DFT results

compound; space group; system; theory; result
niobium; Im-3m; isolated 3.05 nm thick (110) slab, thickness 13 ML, temperature 300 K, current direction [1-1-1], resolved by atomic-sphere weights; r²SCAN; "ballistic conductance projected onto layer 1 from the top, normalized to the total 7.6 %; ballistic conductance projected onto layer 2 from the top, normalized to the total 6.1 %; ballistic conductance projected onto layer 3 from the top, normalized to the total 7.8 %; ballistic conductance projected onto layer 4 from the top, normalized to the total 8.0 %; ballistic conductance projected onto layer 5 from the top, normalized to the total 8.2 %; ballistic conductance projected onto layer 6 from the top, normalized to the total 8.3 %"
scandium trialuminide; Pm-3m; isolated 0.72 nm thick (110) slab, 5 atomic layers thick, Al-terminated top and bottom, top side covered with 4.2 ordered H adatoms per nm², current in the [001] direction at 300 K, site-projected within atomic spheres; r²SCAN; "ballistic conductance fraction on the H adatoms 0.4 %; relative contribution of atomic layer 1 from the top (aluminum) to the ballistic conductance 8.8 %; G_layer/G_total (ballistic, layer 2 from the top, Al/Sc) 36.6 %; relative contribution of atomic layer 3 from the top (aluminum) to the ballistic conductance 7.8 %; G_layer/G_total (ballistic, layer 4 from the top, Al/Sc) 33.4 %; relative contribution of atomic layer 5 from the top (aluminum) to the ballistic conductance 13.0 %"